DFT results

## cubic boron nitride, Mg-H pair (Mg_B–H_i), charge +1, spin 1/2, about Cs symmetry, nucleus: Mg with 4 N at 1.83 to 1.86 Å, part of the defect, 1.86 Å from the atom with the most spin
PBEsol on HSE06 geometries results
remark: probably depends on the cell's size; the isotropic part lacks core polarization
isotropic hyperfine constant a(²⁵Mg): 3.37 MHz
anisotropic ²⁵Mg hyperfine coupling constant b (A∥ = a + 2b): -2.00 MHz

## wurtzite GaN (P63mc), Mg on Ga's site next to Mn on Ga's site, charge +1, spin 1, about Cs symmetry, nucleus: Mg with 4 N at 2.02 to 2.14 Å, part of the defect, 3.19 Å from the atom with the most spin
PBEsol on HSE06 geometries results
remark: the isotropic part lacks core polarization
isotropic hyperfine constant a(²⁵Mg): -0.86 MHz
anisotropic ²⁵Mg hyperfine coupling constant b (A∥ = a + 2b): -0.20 MHz

## MgO (Fm-3m), Pt on Mg's site, charge 0, spin 1, about Oh symmetry, nucleus: Mg with 6 O at 2.10 to 2.12 Å, 2.99 Å from the atom with the most spin, mean of 12 alike
r2SCAN on HSE06 geometries results
remark: the isotropic part lacks core polarization
isotropic hyperfine constant a(²⁵Mg): 0.38 MHz
anisotropic ²⁵Mg hyperfine coupling constant b (A∥ = a + 2b): -0.12 MHz

## hafnium oxide (HfO2) (No. 29), Mg-Ta pair (MgHf–TaHf), charge 0, spin 1/2, about C1 symmetry, nucleus: Mg with 7 O at 2.10 to 2.44 Å, part of the defect, 2.1 Å from the atom with the most spin
PBEsol on HSE06 geometries results
remark: this charge is never the stable one; the electron may be partly the host's own; the isotropic part lacks core polarization
isotropic hyperfine constant a(²⁵Mg): 2.63 MHz
anisotropic ²⁵Mg hyperfine coupling constant b (A∥ = a + 2b): -0.17 MHz